Computed values

transition-state theory with Eckart tunneling on ωB97M-V//ωB97X-D3(BJ) predicts that ReCl$_{5}$ + SiH$_{4}$ → Re(SiH$_{3}$)Cl$_{4}$ + HCl (silylation, gas phase) (remark: not checked against measurements; strong spin-orbit coupling is left out) has a log10 of the per-collision reaction probability at 100 °C in the high-pressure limit of -16.9, a log10 of the per-collision reaction probability at 200 °C in the high-pressure limit of -14.0, a log10 of the per-collision reaction probability at 300 °C in the high-pressure limit of -12.1 and a log10 of the per-collision reaction probability at 400 °C in the high-pressure limit of -10.8. DD-PBE0 predicts that amorphous indium titanium oxide (In:Ti = 5:1 in atomic ratio) with interstitial hydrogen (structure 1, 155 atoms per cell, E$_{F}$ = E$_{C}$, μ = ½E(H$_{2}$)) (remark: a learned potential made the glass; not checked against measurements) has a min. E$_{f}$ over sites (charge state +1) of -1.02 eV and an E$_{form}$ at the most stable site (q = -1, hydride only for q = -1) of 0.19 eV. r2SCAN + T-matrix gives a H dopant on an O site in β-Ga$_{2}$O$_{3}$ (O site (CN = 3, incl. 2 Ga_tet), net charge +1) (remark: not checked against measurements; the defect's scattering is probably a little low; a charged defect's resonance can depend on the cell's size) a lowest resonant phonon-scattering frequency, sharp or broad, from the scattering phase shifts of 5.4 THz. r2SCAN+rVV10 gives the reaction ZrH* + F* + H2(g) → ZrH2* + HF(g) at the added Zr atom (originally bonded to 6 F) on β-ZrF$_{4}$(100) with one additional formula unit of ZrF$_{4}$ (cell area 1.54 nm²) (remark: not checked against measurements) a reaction energy of ligand uptake of 1.78 eV. r2SCAN+rVV10 predicts that the reaction Ta-O + HCl → Ta-Cl + H-O of one molecule with one Ta-O bond in amorphous Ta2O5 (at one 1.87 Å bond picked as typical, with the attacked Ta bonded to 6 O, and the leaving O to 2 Ta at an angle of 135° to the bond, before the molecule comes) (remark: a learned potential made the glass) has a Bader charge on the attacked Ta atom of 2.94 e and a Bader charge on the leaving O atom of -1.16 e. PBE0-D3(BJ)/SMD//B3LYP-D4 gives the reaction S(O)$_{2}$(OH)(OOH) + Si(GeH$_{3}$)$_{4}$ → H$_{2}$SO$_{4}$ + Si(GeH$_{3}$)$_{3}$(OGeH$_{3}$) in aqueous solution (1 molar in pure water, molecules treated as undissociated, explicit solvent omitted) (remark: checked against only a few measurements) a Gibbs free energy of reaction at 25 °C of -399.6 kJ/mol. r2SCAN on HSE06 geometries predicts that a P dopant on a Si site complexed with a P dopant on a Si site in zircon-type HfSiO$_{4}$ (charge -1, spin 1/2, about C1 symmetry, nucleus: O with 1 P at 1.74 Å and 2 Hf at 2.15 to 2.24 Å, 1.74 Å from the atom with the most spin) (remark: this charge is never the stable one; in a test radical the isotropic part was over 25% off the all-electron value) has an isotropic ¹⁷O HFCC of -77.9 MHz and an anisotropic part b of the ¹⁷O hyperfine interaction (A∥ = a$_{iso}$ + 2b) of -9.62 MHz. HSE06 (partly with r2SCAN force constants) + T-matrix and Boltzmann transport predicts that a La dopant on an In site in c-In$_{2}$O$_{3}$ (In(C2) site, q = +2, without phonon-carrier scattering, n$_{def}$ = 1e20 cm⁻³, T = 300 K, RTA) (remark: the same calculation in r2SCAN missed its lab check on dopants that give free carriers; the defect's scattering is probably a little low) has a phonon frequency f_50 at 50% of the accumulated κ$_{ph}$ of 1.2 THz and a phonon MFP Λ at κ$_{cum}$/κ$_{L}$ = 50% of 140 nm. DFT-r2SCAN predicts that an O atom (bonded to 3 In; 1.86 Å from the defect) at interstitial H (charge +1; as a hydroxyl; nearest metals Ga at 2.5 Å, In at 2.7 Å, In at 2.8 Å, Ga at 3.1 Å and In at 3.1 Å) in amorphous In-Ga oxide (In:Ga = 2:1) (remark: such values missed their lab check; a learned potential made the glass; includes a lasting rearrangement of the glass) has a ¹⁷O quadrupolar coupling constant C_Q of 2.86 MHz and an electric field gradient asymmetry parameter of 0.18. RPBE//rev-vdW-DF2 gives H$_{2}$ on NH/Rh(111) at a precoverage of 7.9 NH/nm² (A = 1.01 nm²) (remark: the same calculation in rev-vdW-DF2 missed its lab check on clean surfaces) an E$_{ads}$ (negative if bound) of 0.02 eV. binary-encounter-Bethe (BEB) theory on G0W0 levels//ωB97X-D3(BJ) predicts that gaseous LaCl2(NEtMe) (name: dichloro(ethylmethylamido)lanthanum) (remark: not checked against measurements) has a maximum total ionisation cross section by electron impact of 24.3 Å² and an incident electron energy at maximum ionization cross section of 69 eV. PBEsol on HSE06 geometries gives a C dopant on an O site complexed with a Si dopant on a Zr site in monoclinic ZrO$_{2}$ (P2$_{1}$/c) (charge +3, spin 1/2, on the O site with 3 Zr at a mean 2.09 Å, about C1 symmetry, nucleus: Zr with 7 O at 2.03 to 2.35 Å, 3.37 Å from the atom with the most spin) a ⁹¹Zr quadrupole coupling constant C$_{Q}$ of -35.5 MHz and an integrated spin magnetization in the atom's Voronoi volume of 0.013 electrons. PBE0-D3(BJ) on r2SCAN+rVV10 geometries gives the reaction Al-O + HCl → Al-Cl + H-O of one molecule with one Al-O bond in amorphous-phase HfAl$_{2}$O$_{5}$ (at one 1.99 Å bond of the attacked AlO5 unit, selected for low transition-state energy, the leaving O bound to 2 Al and 1 Hf at 86° and 130° from the bond) (remark: the same calculation in r2SCAN+rVV10 missed its lab check on reaction energies; a learned potential made the glass; other bonds change too; the search is unsure in glasses with a metal; the molecule falls apart with no barrier) a reaction energy relative to the gas-phase molecule and the pristine glass (negative = exothermic) of -0.55 eV. transition-state theory with Eckart tunneling on ωB97M-V//ωB97X-D3(BJ) predicts that the gas-phase silylation Ti(CH3)2Cp2 + SiH4 → Ti(SiH3)(CH3)2Cp + CpH (remark: not checked against measurements; part of the path wasn't followed, so the barrier may be higher) has a log10 of the per-collision reaction probability at 100 °C in the high-pressure limit of -36.6, a log10 of the per-collision reaction probability at 200 °C in the high-pressure limit of -30.0, a log10 of the per-collision reaction probability at 300 °C in the high-pressure limit of -25.8 and a log10 of the per-collision reaction probability at 400 °C in the high-pressure limit of -22.7. DFT-PBEsol gives the band of the Ge-Si stretch of SiH bonded to two Cl and Ge (one mode per cell) at the reacting site after the step SiH2Cl2(g) → SiHCl2* + H* (at the two atoms of one dimer (bare Ge and bare Ge)) on clean Ge(001)-(2×1) surface (simulation cell of 2.6 nm²) (remark: not checked against measurements; the product may have lower forms) an infrared intensity per cell for polarization perpendicular to the surface of 0.1 km/mol. rev-vdW-DF2 gives an ordered monolayer of the carboxylic acid C7H5F9O2 (R-COOH → RCOO* + ½ H2, R = 1H,1H,2H,2H-perfluorohexyl) on clean Cu(100) (Γ = 2.63 molecules nm⁻², 1/cell) (remark: this kind of calculation missed its lab check; such tilts were far too large) a cant angle of the chains from the surface normal of 56 °. r2SCAN-D4//ωB97X-D3(BJ) predicts that the reaction of RuCl2(CO)3 with CH3OH to form Ru(CH3O)Cl(CO)3 and HCl in the gas phase (remark: the same calculation in ωB97M-V missed its lab check on transition metals' reaction enthalpies) has a ΔH$_{r}$(T = 298 K) of 41.3 kJ/mol. RPBE on rescaled r2SCAN geometries gives P trapped at a vacancy in Al (Fm-3m) (P next to 12 Al, including the vacancy's formation, P taken from P2 gas) (remark: not checked against measurements) a solution energy without ZPE correction of -0.05 eV and a heat of solution with the ZPE correction calculated in r2SCAN of -0.06 eV. HISS predicts that In on Al's site in alpha-Al2O3 (R-3c) (net spin 1 μB at charge +1 and 0 μB at charge 0) (remark: from an extrapolated curve; such values missed their lab check) has a reorganization energy in charge state +1, from the optimized geometry of charge state 0 of 1.25 eV and a mean number of phonons emitted (Huang–Rhys factor) on relaxing in charge state +1 from the charge 0 geometry of 20. rev-vdW-DF2 gives a bilayer of SnSSe (S-Sn-Se from the bottom) on ZrS2 midway between AbC AbC and AbC BcA stacking (sites lettered from the bottom, anions in capitals, strained to a common lattice) (remark: not checked against measurements; sensitive to the choice of valence shells) a total energy referenced to the AbC AbC stacking order of 25.07 meV per unit cell and an interlayer spacing d (between the facing atomic planes) of 3.058 Å. DFT-r2SCAN gives an O atom (bonded to 2 In and 2 Zn; 2.89 Å from the defect) at an O vacancy (charge +2; the missing O was bonded to 2 In and 2 Zn; nearest metals In at 2.4 Å, In at 2.7 Å, Zn at 2.7 Å, Zn at 2.7 Å and Zn at 2.7 Å) in amorphous In-Zn-O with In:Zn = 1:1 (remark: not checked against measurements; a learned potential made the glass; without the cell's charged background, about 0.2 eV higher per unit of positive charge; with the core hole its sign may differ) an initial-state O 1s binding energy relative to the average for oxygen in the defect-free film of 0.30 eV and a defect-induced initial-state shift in the O 1s binding energy of the same atom of -0.01 eV. r2SCAN+rVV10 gives one V atom on suspended single-layer 1H-WSe$_{2}$ with two adjacent Se2 double vacancies, each an empty column (initial adsorption site, periodic layer of 77 atoms per supercell) a highest occupied level relative to vacuum on the atom side of -4.88 eV and an E$_{LUMO}$ − E$_{vac}$ (atom side) of -4.32 eV. DFT-r2SCAN gives a Na dopant on a B site in zinc blende BP (F-43m) (charge state +1, 1 unpaired electron, off-center Na) (remark: rough, as its spin state depends on the k-points; its structure depends on the supercell's size) a d(Na–P) for the 2 closest P neighboring Na or its starting site of 2.34 Å, a distance r(Na–P) to the 3rd nearest of the P atoms adjacent to Na or to its site before relaxation of 2.36 Å and a d(Na–P) for the 4th closest P atom among the neighbours of Na and of its initial site of 2.71 Å. HSE06-D3(BJ)//r2SCAN+rVV10 with a CCSD(T) cluster correction predicts that the etch step (*NH)Si(CH3)3 + HCl(g) → *NH2 + SiCl(CH3)3(g) (HCl breaking the last Si-N back bond) on α-cristobalite SiO2(101) with 4.9 single silanols per nm² (1.63 nm² cell) (remark: r2SCAN+rVV10 missed its lab check on barriers; a higher saddle may lie on the way; the saddle covers only a later part of the step) has an activation energy from the adsorbed state of 1.08 eV and an E$_{TS}$ (relative to separated reactants) of 0.32 eV. PBE0-D3(BJ)/SMD//B3LYP-D4 with no outer waters gives the aqueous equilibrium [SiO2(OH)2]²⁻ + C9H7NO ⇌ [SiO2(C9H6NO)(OH)]²⁻ + H2O (ligand, in any protonation state: 8-hydroxyquinolinate) (remark: not checked against measurements, and ωB97M-V/SMD's mean absolute error on binding constants is 9.3 log units) a log10 equilibrium constant (25 °C) of -2.6. r2SCAN with semicore states gives a Ga atom (bonded to 5 O at 1.81 to 2.07 Å) in amorphous In-Ga-Zn oxide (In:Ga:Zn = 1:2:1) (defect-free, quenched sample 7) (remark: such values missed their lab check; a learned potential made the glass) a ⁷¹Ga NMR quadrupolar coupling parameter C_Q of 20.1 MHz. DFT-PBEsol gives C transport along the coincidence interface of Mo(110) with Ru(0001) (15:16 interface supercell, azimuthal rotation 24.7°, misfit strain of 3% and 0.9% taken up by Ru) (remark: the same calculation in r2SCAN missed its lab check; an idealized interface) a Q along [-111] (formation + migration) of 1.82 eV, a Q along [1-12] (formation + migration) of 1.82 eV, an activation energy in the easiest direction minus the bulk value of 0.48 eV and a difference between grain-boundary and bulk activation energies plus segregation energy (lowest-barrier direction) of -0.75 eV. HSE06 on r2SCAN geometries gives Se on Si's site at the Frank partial of interstitial type in Si (Fd-3m) (Burgers vector 1/3⟨111⟩, line along ⟨110⟩, fault plane (111), core structure: 5/7 ring, with every atom fourfold, one defect per 15.4 Å of line) (remark: the same calculation in r2SCAN missed its lab check) an E$_{b}$ to the dislocation (E$_{b}$ > 0 attractive), E$_{F}$ − E$_{VBM}$ = 0.19 eV of 0.75 eV and an E$_{b}$ to the dislocation (E$_{b}$ > 0 attractive), E$_{F}$ − E$_{VBM}$ = 0.8 eV of 1.58 eV. DFT-HSE06 gives a Ga dopant on a Hf site complexed with a N dopant on an O site in Hf1 O4 Zr1 (Pc) (polar orthorhombic phase, Hf and Zr in alternate (001) planes, charge +1, spin 1/2, on the O site with 2 Hf and 1 Zr at a mean 2.11 Å, about C1 symmetry, nucleus: Ga with 4 O at 1.86 to 2.15 Å and 1 N at 1.92 Å, part of the defect, 1.92 Å from the atom with the most spin) a nuclear quadrupole coupling constant (NQCC) of gallium-69 of -43.7 MHz, an asymmetry parameter η of 0.82, an integrated spin magnetization in the atom's Voronoi volume of -0.005 electrons, a local s-channel spin population (PAW-sphere projection) of -0.009 electrons, a p contribution to the site's PAW-sphere spin magnetisation of -0.007 electrons and a N$_{d}$↑ − N$_{d}$↓ in the atom's PAW sphere of 0.005 electrons. LC-ωPBE-D3(BJ)/SMD//B3LYP-D4 predicts that the aqueous cleavage of the Ti-N bond of Ti(NH2)3-NHTi(NH2)3 (a cluster model of a nitrogen-rich nitride of Ti) by H2O2 (keeping its O-O bond) (3 added explicit waters, c(etchant) = 1 mol/L, via initial addition of the new group to the metal) (remark: this method missed its lab check; includes the metal's uptake of water; the metal may hold too few waters; forms with a further bridge, which can be much lower, were left out) has a G(TS2) − G(separated reactants) for H transfer at 25 °C of -413.2 kJ/mol, a TS3 free energy referenced to the free reactants (Ti-O bond making, 25 °C) of -425.8 kJ/mol and a Gibbs free energy of the third intermediate (bond intact, new non-water ligand on the metal) relative to the separated reactants at 25 °C of -501.3 kJ/mol. DFT-PBEsol predicts that the band of the rock of CH3 bonded to C (the 2nd highest in wavenumber of 4 such; one mode per cell) at the reacting site before the step O-AlMe(OiPr)* + H2O → O-Al(OH)(OiPr)* + CH4 (earlier: AlMe2(OiPr) monomer binds at O-H and loses Me as CH4) on amorphous InGaZnO4 with 6.9 OH per nm² (1.2 nm² cell) (remark: not checked against measurements; one small patch, and a learned potential made the glass; rough, from few k-points) has an I$_{IR}$ per cell (in-plane, x + y) of 44 km/mol. LAK on r2SCAN geometries gives Zn$_{2}$SnO$_{4}$ (P$_{4122}$) with substitutional Ta_Sn on 6.25% of Sn sites, 7.7×10²⁰ /cm³ (non-SOC calculation, ordered array of neutral impurities, host at its undoped r2SCAN lattice constants) (remark: not checked against measurements) a zone-folding-corrected Fermi velocity ratio v$_{F}$(doped)/v$_{F}$(undoped band) of 0.98, a spectral weight of the band crossing E$_{F}$ after unfolding of 98 %, a Ta character of the band at the Fermi surface of 0.6 % and a site-projected band weight at the Fermi surface (replaced atom, before doping) of 1.4 %.